At the DFT-r2SCAN level, rhombohedral La₂MgGeO₆ (R3̄, #148) shows an electrons per atom (filled shells, La 5d) of 1.1, a band centre from the valence band top (filled shells, La 5d) of -2.28 eV, an electrons per atom (filled shells, La 4f) of 0.2, a band centre from the valence band top (filled shells, La 4f) of -1.45 eV, an electrons per atom (filled shells, Ge 4s) of 0.6 and a band centre from the valence band top (filled shells, Ge 4s) of -7.02 eV. According to r2SCAN+rVV10, rhombohedral Fr₄HgP₂ (R3̄m, #166) has an electrons per atom (filled shells, Hg 5d) of 9.9, a band centre from the valence band top (filled shells, Hg 5d) of -7.25 eV, an electrons per atom (filled shells, P 3p) of 4.6 and a band centre from the valence band top (filled shells, P 3p) of -0.99 eV.